{"formula": "CNiTi", "sg": "P-62m, no. 189", "case": "neutral nickel-site vacancy, 27-site supercell", "xc": "r2SCAN meta-GGA", "average displacement of first-nearest-neighbor atoms away from the defect site [Å]": 0.068, "greatest distance moved by any host atom [Å]": 0.100}
{"formula": "Ag2Ba5Sn", "sg": "Fmmm, no. 69", "case": "neutral barium-site vacancy (site 1 of 3), 32-site supercell", "xc": "DFT (PBEsol)", "average displacement of first-nearest-neighbor atoms away from the defect site [Å]": -0.082, "greatest distance moved by any host atom [Å]": 0.311}
{"formula": "Sr2Ta5O9", "sg": "P4/mmm", "case": "neutral O vacancy (site 1 of 4), 32-atom cell", "xc": "r2SCAN meta-GGA", "average displacement of first-nearest-neighbor atoms away from the defect site [Å]": -0.004, "greatest distance moved by any host atom [Å]": 0.038}
{"formula": "As2Ga7P3Sb2", "sg": "Cm, no. 8", "case": "neutral phosphorus-site vacancy (site 3 of 3), 42-site supercell", "xc": "DFT (PBEsol)", "average displacement of first-nearest-neighbor atoms away from the defect site [Å]": -0.214, "greatest distance moved by any host atom [Å]": 0.518}
{"formula": "CaAgF4", "sg": "C2/c", "case": "neutral Ag vacancy, 24-atom cell", "xc": "r2SCAN meta-GGA", "average displacement of first-nearest-neighbor atoms away from the defect site [Å]": 0.335, "greatest distance moved by any host atom [Å]": 1.192}
{"formula": "Al5NbNi4", "sg": "P4/mmm, no. 123", "case": "neutral aluminum-site vacancy (site 3 of 3), 40-site supercell", "xc": "r2SCAN meta-GGA", "average displacement of first-nearest-neighbor atoms away from the defect site [Å]": -0.035, "greatest distance moved by any host atom [Å]": 0.059}
{"formula": "Sr2Ag3In4Sn", "sg": "P-4m2", "case": "neutral Ag vacancy (5-fold site), 30-atom cell", "xc": "r2SCAN meta-GGA", "average displacement of first-nearest-neighbor atoms away from the defect site [Å]": -0.132, "greatest distance moved by any host atom [Å]": 0.214}
{"formula": "Pd5Sn", "sg": "Cmmm, no. 65", "case": "neutral antisite tin on the palladium sublattice (site 1 of 3), 36-site supercell", "xc": "r2SCAN meta-GGA", "average displacement of first-nearest-neighbor atoms away from the defect site [Å]": 0.022, "greatest distance moved by any host atom [Å]": 0.234}
{"formula": "InS4Sc2", "sg": "I41/amd, no. 141", "case": "neutral sulfur-site vacancy, 28-site supercell", "xc": "r2SCAN meta-GGA", "average displacement of first-nearest-neighbor atoms away from the defect site [Å]": -0.020, "greatest distance moved by any host atom [Å]": 0.738}
{"formula": "Sc2SbTe", "sg": "R-3m", "case": "neutral Te-on-Sc antisite, 28-atom cell", "xc": "r2SCAN meta-GGA", "average displacement of first-nearest-neighbor atoms away from the defect site [Å]": 0.284, "greatest distance moved by any host atom [Å]": 0.507}
{"formula": "AgBaMg", "sg": "I4/mmm, no. 139", "case": "neutral barium-site vacancy, 30-site supercell", "xc": "r2SCAN meta-GGA", "average displacement of first-nearest-neighbor atoms away from the defect site [Å]": 0.027, "greatest distance moved by any host atom [Å]": 0.279}
{"formula": "Cd2HgS4Zn", "sg": "Pmm2, no. 25", "case": "neutral antisite zinc on the cadmium sublattice, 32-site supercell", "xc": "r2SCAN meta-GGA", "average displacement of first-nearest-neighbor atoms away from the defect site [Å]": -0.168, "greatest distance moved by any host atom [Å]": 0.175}
{"formula": "Cu2PdSe4", "sg": "Imma, no. 74", "case": "neutral palladium-site vacancy, 28-site supercell", "xc": "r2SCAN meta-GGA", "average displacement of first-nearest-neighbor atoms away from the defect site [Å]": -0.345, "greatest distance moved by any host atom [Å]": 0.979}
{"formula": "dialuminum tritelluride (Al2Te3)", "sg": "I41md, no. 109", "case": "neutral tellurium-site vacancy (3-fold site), 40-site supercell", "xc": "HSE06 hybrid DFT", "average displacement of first-nearest-neighbor atoms away from the defect site [Å]": -0.345, "greatest distance moved by any host atom [Å]": 0.621}
{"formula": "Ni3Si2Sr", "sg": "P63/mmc, no. 194", "case": "neutral antisite nickel on the silicon sublattice, 36-site supercell", "xc": "r2SCAN meta-GGA", "average displacement of first-nearest-neighbor atoms away from the defect site [Å]": 0.008, "greatest distance moved by any host atom [Å]": 0.083}
{"formula": "Cu6O8Sc", "sg": "Fm-3m, no. 225", "case": "neutral scandium-site vacancy, 60-site supercell", "xc": "r2SCAN meta-GGA", "average displacement of first-nearest-neighbor atoms away from the defect site [Å]": 0.065, "greatest distance moved by any host atom [Å]": 0.065}